When a 2D sheet of GaInTe<sub>2</sub> (P6<sub>3</sub>mc) (N = 2 layers) is calculated with r2SCAN+rVV10 (remark: doubtful), the ionization potential is 5.12 eV. We ran DFT (LDA) on the (010) surface of Ga2Al3P5 (Cm) (5.8 Å film) and found that its ionization potential is 5.73 eV. When the (0 1 0) face of SiGe<sub>2</sub>N<sub>4</sub> (P2<sub>1</sub>/m) (d<sub>slab</sub> = 7.6 Å) is calculated with PBE+D3, the ionization potential is 5.91 eV. When neutral antisite Se on the S sublattice (next to 2 Bi and 4 Sc) in a sheet of BiScSSeTe (supercell of 20 atoms) is calculated with DFT-PBE (remark: doubtful), the ionization potential is 5.47 eV. When a 2D sheet of TiPbBr<sub>6</sub> (R3) (N = 2 layers) is calculated with DFT-PBEsol (remark: doubtful), the ionization potential is 6.87 eV. We ran DFT (LDA) on the (11-20) surface of NaYO2 (R-3m) (6.8 Å film) and found that its ionization potential is 4.58 eV. We ran DFT (r2SCAN) on a (110)-cut slab of aluminum arsenide (around 14 angstroms thick, outermost arsenic swapped out for phosphorus) and found that its ionization potential is 5.62 eV. When the (11-20) face of O3-type sodium chromium disulfide (d<sub>slab</sub> = 7.1 Å) is calculated with DFT (r2SCAN), the ionization potential is 4.57 eV. When the (1 0 0) face of ZnSrNF (P4/nmm) (d<sub>slab</sub> = 3.7 Å) is calculated with HSE06@PBE, the ionization potential is 3.95 eV. When the (010) surface of GaAl4As5 (Imm2) (10.1 Å film) is calculated with rSCAN, the ionization potential is 5.53 eV. We ran DFT-PBEsol on the (0001) face of alpha-gallium oxide (d<sub>slab</sub> = 6.7 Å) and found that its ionization potential is 7.21 eV. We ran DFT-PBE on the (110) surface of Cs2AgGaF6 (Fm-3m) (9.5 Å film) and found that its ionization potential is 6.38 eV. When the (1 0 0) face of titanium dioxide-II (Pbcn) (d<sub>slab</sub> = 4.5 Å) is calculated with DFT-PBEsol, the ionization potential is 7.89 eV. In the lab, TiO2 (anatase, I41/amd) shows an ionisation energy of 7.3 eV (valence band maximum relative to vacuum). When a 2D sheet of tungsten diselenide is calculated with DFT (r2SCAN), the ionization potential is 5.34 eV. We ran HSE06@PBE on the (11-20) surface of InGaN2 (P3m1) (8.4 Å film) and found that its ionization potential is 6.14 eV. We ran rVV10 on a 2D sheet of MoWO<sub>6</sub> (Pmn2<sub>1</sub>) (N = 3 layers) (remark: doubtful) and found that its ionization potential is 8.23 eV. We ran hybrid DFT (HSE06) on the (1 0 0) face of MgHg<sub>2</sub>SeTe<sub>2</sub> (I-4m2) (d<sub>slab</sub> = 4.6 Å) and found that its ionization potential is 5.91 eV. When the (0 0 1) face of SnSc<sub>2</sub>O<sub>5</sub> (Cmcm) (d<sub>slab</sub> = 15.7 Å) is calculated with DFT-PBEsol, the ionization potential is 5.35 eV. When the (0 0 1) face of tetragonal lead tungstate (d<sub>slab</sub> = 6.0 Å) is calculated with DFT-PBE, the ionization potential is 7.20 eV. We ran HSE06@PBE on a 2D sheet of SnZrSSe<sub>3</sub> (Cm) (N = 2 layers) (remark: doubtful) and found that its ionization potential is 6.43 eV. We ran DFT-PBE on the (1 1 0) face of strontiofluorite (strontium fluoride) (d<sub>slab</sub> = 10.2 Å) and found that its ionization potential is 6.42 eV. When SrF2 (Fm-3m) is measured, the ionisation energy is 10.96 eV (printed as work function, counted from valence band top). We ran PBE+D3(BJ) on the (1 0 0) face of GeSiO<sub>4</sub> (Pmn2<sub>1</sub>) (d<sub>slab</sub> = 5.6 Å) and found that its ionization potential is 8.11 eV. When the (110) surface of zinc-blende InSb (F-43m) (11.6 Å film) is calculated with revTPSS, the ionization potential is 4.55 eV. When the (110) surface of InSb (F-43m) is measured, the ionisation energy is 4.77 eV (single crystal, (110) face, 300 K, p-type, 5e14 cm-3, photoelectric emission). When the (001) surface of InGaAlN3 (P21) (14.6 Å film) is calculated with DFT (LDA), the ionization potential is 6.35 eV. We ran PBE0@PBE on the (010) In4GaAlN6 surface (Cm) (5.1-Å-thick slab) and found that its ionization potential is 6.01 eV. We ran DFT-PBEsol on the (11-20) face of HgCdAsI (R3m) (d<sub>slab</sub> = 6.9 Å) and found that its ionization potential is 5.44 eV. We ran DFT-PBEsol on a neutral S vacancy (site 1 of 6) in a sheet of As2S3 (20-atom cell) and found that its ionization potential is 5.62 eV. When the (11-20) face of Al<sub>2</sub>PAs (R3m) (d<sub>slab</sub> = 17.8 Å) is calculated with DFT-PBEsol, the ionization potential is 5.47 eV. We ran PW91 on the (1 0 0) face of Na<sub>5</sub>Cl<sub>3</sub>I<sub>2</sub> (C2/m) (d<sub>slab</sub> = 18.4 Å) and found that its ionization potential is 6.55 eV. We ran DFT-PBE on a 2D sheet of 1T-PtSSe (N = 2 layers) (remark: doubtful) and found that its ionization potential is 5.74 eV. When the (11-20) face of B<sub>3</sub>BiAsSb (P3m1) (d<sub>slab</sub> = 7.3 Å) is calculated with DFT-PBEsol, the ionization potential is 4.66 eV. We ran PBE0@PBE on the (110) surface of HfSiO4 (F-43m) (5.8 Å film) and found that its ionization potential is 7.10 eV.